Task: estimate the DFT-r2SCAN result for intermetallic ScPd12In3 (P4/mmm, no. 123).
Answer: ε′(633 nm) -0.94 and imaginary part of the relative permittivity at 633 nm 32

Q: What does DFT-r2SCAN give for HfCu2Zn (P63/mmc)?
A: The ε′(633 nm) is 4.7 and the imaginary part of the relative permittivity at 633 nm is 13.

Task: estimate the DFT-r2SCAN result for intermetallic YScNiCu (Amm2, no. 38).
Answer: ε′(633 nm) -5.5 and imaginary part of the relative permittivity at 633 nm 17

Q: What does DFT-r2SCAN give for FeRhIr2 (P4/mmm)?
A: The ε′(633 nm) is -22 and the imaginary part of the relative permittivity at 633 nm is 40.

Q: What does DFT-r2SCAN give for scandium palladium aluminum silicide (Sc3PdAl3Si2) (P-62m, no. 189)?
A: The ε′(633 nm) is 9.7 and the imaginary part of the relative permittivity at 633 nm is 22.

Q: What does DFT-r2SCAN give for SrZnSi (C2/m)?
A: The ε′(633 nm) is 10 and the imaginary part of the relative permittivity at 633 nm is 22.

Q: What does DFT-r2SCAN give for Sc4SiSe2S (P2/m, no. 10)?
A: The ε′(633 nm) is 4.9 and the imaginary part of the relative permittivity at 633 nm is 9.1.

Q: What does DFT-r2SCAN give for intermetallic Ti5RuPd4 (P4/mmm, no. 123)?
A: The ε′(633 nm) is 0.95 and the imaginary part of the relative permittivity at 633 nm is 14.

Q: What does DFT-r2SCAN give for YCuGa (P63/mmc)?
A: The ε′(633 nm) is -7.6 and the imaginary part of the relative permittivity at 633 nm is 10.

Q: What does DFT-r2SCAN give for intermetallic Mn6FeIr (P4/mmm, no. 123)?
A: The ε′(633 nm) is 3.0 and the imaginary part of the relative permittivity at 633 nm is 31.

Task: estimate the DFT-r2SCAN result for magnesium tantalum niobium nitride (Mg4TaNb3N8) (R-3m, no. 166).
Answer: ε′(633 nm) 2.2 and imaginary part of the relative permittivity at 633 nm 0.77

Q: What does DFT-r2SCAN give for NaCl-type InSe?
A: The ε′(633 nm) is 0.87 and the imaginary part of the relative permittivity at 633 nm is 0.57.

Task: estimate the DFT-r2SCAN result for ordered Zr0.5Ti0.5Nb7 (Cmmm, no. 65).
Answer: ε′(633 nm) -4.6 and imaginary part of the relative permittivity at 633 nm 16

Task: estimate the DFT-r2SCAN result for intermetallic HfNiCuAl (F-43m, no. 216).
Answer: ε′(633 nm) -0.31 and imaginary part of the relative permittivity at 633 nm 12

Q: What does DFT-r2SCAN give for calcium zinc silicide (CaZn2Si2) (P4/nmm, no. 129)?
A: The ε′(633 nm) is 16 and the imaginary part of the relative permittivity at 633 nm is 16.

Q: What does DFT-r2SCAN give for intermetallic HfAuZn2 (F-43m, no. 216)?
A: The ε′(633 nm) is -3.6 and the imaginary part of the relative permittivity at 633 nm is 17.

Q: What does DFT-r2SCAN give for rhodium copper boride (Rh5Cu5B2) (F-43m, no. 216)?
A: The ε′(633 nm) is -5.9 and the imaginary part of the relative permittivity at 633 nm is 23.

Q: What does DFT-r2SCAN give for anti-Th3P4-type Yb4As3?
A: The ε′(633 nm) is 4.8 and the imaginary part of the relative permittivity at 633 nm is 7.4.

Task: estimate the r2SCAN+rVV10 result for strontium rhodium iridium silicide (Sr2RhIrSi2) (P-4m2, no. 115).
Answer: ε′(633 nm) -2.1 and imaginary part of the relative permittivity at 633 nm 11

Q: What does DFT-r2SCAN give for titanium gallium phosphide (Ti4GaP) (P4/mcc, no. 124)?
A: The ε′(633 nm) is 0.66 and the imaginary part of the relative permittivity at 633 nm is 22.

Task: estimate the DFT-r2SCAN result for NiAl2 (I4/mcm).
Answer: ε′(633 nm) -10 and imaginary part of the relative permittivity at 633 nm 13

Q: What does DFT-r2SCAN give for strontium indium germanide (Sr2InGe2) (P4/mbm, no. 127)?
A: The ε′(633 nm) is -1.0 and the imaginary part of the relative permittivity at 633 nm is 19.

Q: What does DFT-r2SCAN give for HfTiB4 (Immm)?
A: The ε′(633 nm) is 1.2 and the imaginary part of the relative permittivity at 633 nm is 22.

Task: estimate the DFT-r2SCAN result for SrNiPN (P4/nmm, no. 129).
Answer: ε′(633 nm) 5.5 and imaginary part of the relative permittivity at 633 nm 1.8